Calculations on LaSc2O4 [Fd-3m] with DFT (r2SCAN) yield an incompressibility of 147 GPa.